a-HfO2 with a surface OH coverage of 6.7 per nm², reaction Hf(NEtMe)4 → HfC12H32N4(H)* (in which the surface's O-H bond parts, with what it took from the surface in brackets; Hf(NEtMe)4 = tetrakis(ethylmethylamido)hafnium) at a full inhibitor layer of ethanol (bound by EtOH + OH* → C2H5O* + H2O; 5.9 per nm²), less one molecule per cell,, supercell area of 1.19 nm² by HSE06-D3(BJ)//r2SCAN+rVV10 (remark: not checked against measurements; a product has no bond to the surface, and might desorb; one patch of a glass that a learned potential made) -> reaction energy (from the separated reactants to the adsorbed products) -0.47 eV
bare TiN(100), Mo(CO)6 adsorbed on a full inhibitor layer of aniline (bound by aniline → C6H6N* + ½ H2; 4.5 per nm²), less one molecule per cell,, 1.78 nm² cell by transition-state theory on rev-vdW-DF2//r2SCAN+rVV10 (remark: not checked against measurements; its electronic state is in doubt; with estimated vibrations) -> Arrhenius activation energy of molecular desorption (250 °C) 0.36 eV, log10 of the rate constant of molecular desorption in s⁻¹ (150 °C) 12.1, log10 of the rate constant of molecular desorption in s⁻¹ (250 °C) 12.9
W(110) (clean surface), Mo(C6H6)2 adsorbed on a full inhibitor layer of butanethiol (bound by BuSH → C4H9S* + ½ H2; 6.1 per nm²), supercell area 1.48 nm², p_gas = 10 Pa by transition-state theory on rev-vdW-DF2//r2SCAN+rVV10 (remark: not checked against measurements; a structure isn't fully relaxed; with estimated vibrations) -> log10 of the equilibrium fractional coverage by the intact molecule, ignoring reactions (250 °C) -8.5
hydroxylated SiO2(101) in the α-cristobalite phase with 4.9 single (Q³) silanol sites per nm², reaction O-H* + Hf(NEtMe)4 → O-Hf(NEtMe)3* + HNEtMe (Hf(NEtMe)4 = tetrakis(ethylmethylamido)hafnium), supercell area 1.63 nm², p_gas = 10 Pa by transition-state theory on HSE06-D3(BJ)//r2SCAN+rVV10 (remark: r2SCAN+rVV10 missed its lab check on sticking probabilities; an upper limit; no saddle was found) -> log10 of the net rate per site in s⁻¹, ignoring competing reactions (150 °C) 4.1, log10 of the net rate per site in s⁻¹, ignoring competing reactions (250 °C) 4.1, log10 of the net rate per site in s⁻¹, ignoring competing reactions (350 °C) 4.0, log10 of the net rate per site in s⁻¹, ignoring competing reactions (450 °C) 4.0